compound	symmetry	system	method	result
orthorhombic scandium lead bismuth oxide (ScPb₂BiO₆)	Amm2	using the ScPb₂TaO₆ cell parameters	DFT-r2SCAN	avg. NN distance r_NN 2.109 Å; ⟨d_NN⟩ (Bi site, 6-fold coordination) 2.061 Å
hexagonal As₂Te₃Y₄	P6̄m2	using the Y₄As₂Se₃ cell parameters	DFT-PBEsol	avg. NN distance r_NN 2.849 Å; ⟨d_NN⟩ (Te site, 4-fold coordination) 2.798 Å
orthorhombic niobium titanium silicide (NbTiSi₂)	Cmmm	using the HfTiSi₂ cell parameters	DFT-PBEsol	avg. NN distance r_NN 2.651 Å; ⟨d_NN⟩ (Nb site, 12-fold coordination) 2.842 Å
monoclinic tantalum ruthenium nitride (Ta₄Ru₂N₃)	C2/m	using the Ta₄Nb₂N₃ cell parameters	DFT-PBEsol	avg. NN distance r_NN 2.130 Å; ⟨d_NN⟩ (Ru site, 3-fold coordination) 2.193 Å
monoclinic Bi₄O₃Se₃	C2	using the Bi₄O₃S₃ cell parameters	PBE+D3(BJ)	avg. NN distance r_NN 2.425 Å; avg. 1NN shell distance (Se site) 2.818 Å
trigonal Pt₃Se₄Te₂	P3̄m1	+1.5% equibiaxial strain in (0001), other strain components zero	PBE+D3(BJ)	avg. NN distance r_NN 2.600 Å; shortest Pt nearest-neighbour distance 2.569 Å; longest Pt–neighbour distance in the first coordination sphere 2.651 Å
orthorhombic AgAs₂CuS₂	Pmn2₁	+1% equibiaxial strain in (001), other strain components zero	DFT-PBE	avg. NN distance r_NN 2.337 Å; shortest S nearest-neighbour distance 2.257 Å; longest S–neighbour distance in the first coordination sphere 2.555 Å
trigonal ordered ReSe₁.₅Te₀.₅	P3m1	-	PBE+D3(BJ)	avg. NN distance r_NN 2.549 Å; cell parameter a 3.327 Å; ⟨d_NN⟩ (Re site, 6-fold coordination) 2.572 Å
tetragonal lithium iron cobalt phosphide (Li₂FeCoP₂)	P4̄m2	+1% equibiaxial strain in (001), other strain components zero	DFT-PBE	avg. NN distance r_NN 2.351 Å; shortest Li nearest-neighbour distance 2.613 Å; longest Li–neighbour distance in the first coordination sphere 2.738 Å
trigonal Al₃In₃N₅P	P3m1	+1.5% equibiaxial strain in (0001), other strain components zero	DFT-r2SCAN	avg. NN distance r_NN 2.018 Å; shortest N nearest-neighbour distance 1.867 Å; longest N–neighbour distance in the first coordination sphere 2.208 Å
SSeZr	-	two-dimensional crystal, using the SnSSe cell parameters	DFT-r2SCAN	avg. NN distance r_NN 2.604 Å; separation of the outermost nuclei along the surface normal 3.178 Å; ⟨d_NN⟩ (Zr site, 6-fold coordination) 2.634 Å
AlGaIn₄Se₃Te₃	-	two-dimensional crystal, ε_biax = +0.75% in plane	DFT-r2SCAN	avg. NN distance r_NN 2.598 Å; separation of the outermost nuclei along the surface normal 5.452 Å; shortest Ga nearest-neighbour distance 2.526 Å; longest Ga–neighbour distance in the first coordination sphere 2.727 Å
trigonal ordered Al₀.₅In₀.₅CuO₂	P3̄m1	using the ScCu₂InO₄ cell parameters	DFT-PBE	avg. NN distance r_NN 1.950 Å; ⟨d_NN⟩ (Al site, 6-fold coordination) 2.100 Å
orthorhombic ordered Sn₀.₅Ge₀.₅Se	Cmc2₁	+2.4% equibiaxial strain in (100), other strain components zero	rev-vdW-DF2	avg. NN distance r_NN 2.682 Å; shortest Se nearest-neighbour distance 2.607 Å; longest Se–neighbour distance in the first coordination sphere 3.492 Å
tetragonal ordered Hf₀.₅Zr₀.₅Ge₀.₅Si₀.₅O₄	I4̄	+1.6% equibiaxial strain in (001), other strain components zero	DFT-PBE	avg. NN distance r_NN 1.817 Å; shortest O nearest-neighbour distance 1.687 Å; longest O–neighbour distance in the first coordination sphere 1.804 Å
monoclinic hafnium zirconium titanium nitride (HfZrTi₄N₆)	C2	under +3.38% shear between [001] and [010]	DFT-PBEsol	avg. NN distance r_NN 2.111 Å; shortest N nearest-neighbour distance 2.071 Å; longest N–neighbour distance in the first coordination sphere 2.247 Å
orthorhombic tantalum vanadium oxide (TaVO₅)	Pmc2₁	using the TaNbO₅ cell parameters	DFT-PBE	avg. NN distance r_NN 1.798 Å; ⟨d_NN⟩ (V site, 5-fold coordination) 1.832 Å
trigonal C₂NbSi	P3m1	+2.4% equibiaxial strain in (112̄0), other strain components zero	DFT-PBE	avg. NN distance r_NN 2.003 Å; shortest Nb nearest-neighbour distance 2.052 Å; longest Nb–neighbour distance in the first coordination sphere 2.243 Å
tin zinc telluride (SnZnTe₂)	-	two-dimensional crystal	DFT-r2SCAN	avg. NN distance r_NN 2.720 Å; separation of the outermost nuclei along the surface normal 5.070 Å; cell parameter a 4.292 Å; ⟨d_NN⟩ (Te site, 3-fold coordination) 2.758 Å
trigonal yttrium scandium aluminum nitride (YScAlN₃)	P3m1	-2.4% equibiaxial strain in (101̄0), other strain components zero	DFT-PBEsol	avg. NN distance r_NN 2.162 Å; shortest Al nearest-neighbour distance 2.089 Å; longest Al–neighbour distance in the first coordination sphere 2.159 Å
monoclinic ordered Zn₀.₇₅Cd₀.₂₅O	Cm	using the Zn₃GeO₄ cell parameters	rev-vdW-DF2	avg. NN distance r_NN 2.004 Å; ⟨d_NN⟩ (Cd site, 2-fold coordination) 2.207 Å
vanadium chromium fluoride (VCrF₆)	-	two-dimensional crystal	DFT-PBEsol	avg. NN distance r_NN 1.923 Å; separation of the outermost nuclei along the surface normal 2.043 Å; cell parameter a 5.178 Å; ⟨d_NN⟩ (F site, 2-fold coordination) 1.932 Å
rhombohedral ordered Mg₀.₂Cd₀.₂Zn₀.₆Se	R3m	using the MgCdZn₃S₅ cell parameters	DFT-PBEsol	avg. NN distance r_NN 2.360 Å; ⟨d_NN⟩ (Se site, 4-fold coordination) 2.390 Å
hexagonal Li-Y-Ta compound LiYTa	P6₃/mmc	using the LiScTa cell parameters	DFT-PBE	avg. NN distance r_NN 2.672 Å; ⟨d_NN⟩ (Y site, 11-fold coordination) 2.973 Å